Calculated properties

uncovered (110) face of tungsten, C atom (bonded to H, 2 C and Ru, and to W of the surface) of intact adsorbed Ru(EtCp)2, areal coverage of 0.88 per square nanometer
functional: RPBE ΔSCF on r2SCAN+rVV10 geometries
remark: its lab check passed, but had no case like this; partly dissociated, with a bond stretched by over 18%
C 1s binding energy (referenced to the Fermi level, calibrated to one measured line): 284.26 eV

*CH$_{3}$N(CH$_{2}$)CH$_{2}$ → *CH$_{3}$N(CH)CH$_{2}$ + *H on Ni$_{2}$Al$_{3}$(10$\bar{1}$1) (Al-terminated)
functional: r2SCAN+rVV10//rev-vdW-DF2
remark: the same calculation in rev-vdW-DF2 missed its lab check
E$_{a}$ from the adsorbed reactant: 1.35 eV

Ir (Fm$\bar{3}$m), brittle cleavage along a (111) sheet of Ag solutes occupying Ir lattice sites, silver sheet concentration 3.91/nm², equivalent to 1 in every 4 primitive planar cells, neutral supercell, split at an interlayer distance of 2.22 Å
functional: r2SCAN+rVV10 on r2SCAN geometries
remark: the same calculation in r2SCAN missed its lab check
relaxed ΔW$_{sep}$ per Ag atom (bulk-to-surface E$_{seg}$, negative if embrittling): -1.21 eV
relative change in relaxed W$_{sep}$ vs. the pure crystal: -12.8 %

amorphous indium gallium zinc oxide with an atomic ratio of In:Ga:Zn = 1:4:1, Ga atom (bonded to 4 O; 2.99 Å from the defect) at an O vacancy holding one H (charge +1; as H on metal; the missing O was bonded to 2 Ga and 1 Zn; nearest metals Zn at 1.6 Å, Ga at 1.7 Å, Ga at 3.1 Å, Ga at 3.1 Å and Ga at 3.3 Å)
functional: DFT-r2SCAN
remark: not checked against measurements; a learned potential made the glass; without the cell's charged background, about 0.2 eV higher per unit of positive charge; with the core hole its sign may differ
ΔE$_{B}$(Ga 1s, initial state) with respect to the pristine-film Ga average: 0.24 eV
change in the atom's initial-state Ga 1s binding energy on introducing the defect: -0.20 eV

reaction Al(Me-amd)(CH3)* → Al(Me-amd)* + CH3* on Al/Cu-terminated η2-CuAl(001) (axes b < c < a), Me-amd: N,N'-dimethylacetamidinate
functional: harmonic transition-state theory on optB88-vdW//rev-vdW-DF2
remark: the same calculation in rev-vdW-DF2 missed its lab check on barriers
200 °C forward rate constant, log10(k/s⁻¹): -3.6
300 °C forward rate constant, log10(k/s⁻¹): -0.2
400 °C forward rate constant, log10(k/s⁻¹): 2.2
log10 of the reverse rate constant in s⁻¹ at 300 °C, per site at unit coverages: 5.9

monoclinic Ga$_{2}$O$_{3}$, substitutional iron impurity at the gallium site adjacent to an interstitial lithium atom, charge +1, spin 5/2, on the Ga site with 6 O at a mean 2.00 Å, about C1 symmetry, nucleus: Fe with 6 O at 1.94 to 2.15 Å, part of the defect and with the most spin
functional: PBEsol on HSE06 geometries
spin density integrated over the atom's Voronoi cell: 4.064 electrons

a-HfO$_{2}$ (6.7 F/nm²), O atom (bonded to C; one of 5 alike) of intact adsorbed Mo(CO)6, areal coverage of 0.84 per square nanometer
functional: r2SCAN+rVV10
remark: one small patch, and a learned potential made the glass; the surface is metastable, as it has a lower form
interatomic distance between bonded O and C atoms: 1.14 Å
height z (z = 0 at the top heavy atom of the adsorbate-free surface): 3.7 Å

adsorbate-free hexagonal-phase La$_{2}$O$_{3}$(0001), ordered monolayer of the phosphonic acid C6H7O3P (R-PO(OH)2 → RPO3H* + H*, R = phenyl, H* on a surface anion), areal density 4.99 nm⁻², 2-molecule supercell
functional: r2SCAN+rVV10 on rev-vdW-DF2 geometries
remark: not checked against measurements; protons moved, so the layer isn't quite the equation's product; includes a rearrangement of the surface
grafting energy per molecule from the vapour onto the ungrafted surface (favourable when negative): -3.20 eV

fluorinated In$_{2}$O$_{3}$(111) (bixbyite) with 3.4 μ-F per nm², recoil ejection of O from the surface, 1.78 nm² cell at 0 K, O with 3 O-In bonds to the surface lying 0.63 Å below the highest atom, kick at 25° from the outward normal and a random open azimuth
functional: r2SCAN molecular dynamics
remark: not checked against measurements
outward E$_{kin}$ of O after escape (estimate for 7.707 eV recoil): 0.11 eV
outward E$_{kin}$ of O after escape (estimate for 8.131 eV recoil): 0.50 eV
outward E$_{kin}$ of O after escape (estimate for 9.995 eV recoil): 2.14 eV

P diffusion along the (11-21)[1-100] symmetric tilt grain boundary in hcp Ru
functional: RPBE
remark: the same calculation in r2SCAN missed its lab check
P_Ru–V_Ru pair migration barrier along [1$\bar{1}$00]: 1.38 eV
P_Ru–V_Ru pair migration barrier along [11$\bar{2}$$\bar{6}$]: 1.44 eV
barrier to phosphorus migration by an interstitial or interstitialcy mechanism along [1$\bar{1}$00]: 0.92 eV
barrier to phosphorus migration by an interstitial or interstitialcy mechanism along [11$\bar{2}$$\bar{6}$]: 1.05 eV

Ta(NtBu)(NEt2)3 adsorbed on fluorinated bixbyite Y2O3(111), with 3.1 bridging F per nm², coverage 0.52 per nm², intact
functional: r2SCAN+rVV10
remark: a bond of the surface opens
adsorption-induced deformation energy of the surface: 0.51 eV
adsorbate contribution to the deformation energy: 1.42 eV
ΔE$_{int}$ of the deformed adsorbate and slab: -3.73 eV
ΔE$_{c}$,nl on adsorption (nonlocal dispersion term): -1.20 eV

Al replacing Si near the interface of SiO$_{2}$ on the polar Al$_{0.25}$Ga$_{0.75}$N surfaces, 1.9 Å into the amorphous SiO2 from interface 2, the N face, (000-1), of Al0.25Ga0.75N against SiO2, at a site bonded to 1 N + 3 O, Fermi level at the VBM of Al0.25Ga0.75N, against fcc Al and Si
functional: HISS
remark: one site in one model; includes a wider rearrangement of the stack; a hybrid's energy for a metal is a doubtful reference; not checked against measurements
formation energy for a defect charge of +1: -0.10 eV

amorphous indium gallium oxide with an atomic In:Ga ratio of 1:2, O atom (bonded to 2 Ga; 3.37 Å from the defect) at interstitial H (charge -1; as H on metal; nearest metals Ga at 1.8 Å, In at 2.1 Å, In at 2.4 Å, In at 3.3 Å and Ga at 3.5 Å)
functional: DFT-r2SCAN
remark: not checked against measurements; a learned potential made the glass; usually not the lowest form at this charge; includes a lasting rearrangement of the glass; without the cell's charged background, about 0.2 eV higher per unit of positive charge; with the core hole its sign may differ
ΔE$_{B}$(O 1s, initial state) with respect to the pristine-film O average: -1.00 eV
change in the atom's initial-state O 1s binding energy on introducing the defect: -0.03 eV

2H-MoS2 (P63/mmc), Nb on Mo's site next to O on S's site, 2H polytype, at the measured lattice, charge -1, Cs symmetry
functional: DFT-HSE06
average distance between the defect O atom and 2 neighboring Mo atoms: 2.057 Å

zinc-blende GaP (F-43m), vacancy of P next to interstitial H, charge +2, C3v symmetry, local vibrational mode: the 2nd highest of 2, a bend or wag of H across its bond to Ga, 2-fold degenerate
functional: PBEsol at r2SCAN's lattice
vibrational wavenumber in the harmonic approximation using a cell with 64 sites and a single k point: 479 cm-1

uncovered (111) face of gold, band of the symmetric N-C stretch of CH3 bonded to N (one mode per cell) at the reacting site after the step SiMe3(NMe2) → SiMe3* + NMe2*, in-plane cell area of 1.2 nm²
functional: r2SCAN+rVV10
remark: such values missed their lab check in r2SCAN+rVV10; the real surface's full reconstruction is left out; the product may have lower forms
harmonic vibrational wavenumber ν̃: 914 cm-1
harmonic wavenumber with deuterium substituted for hydrogen: 803 cm-1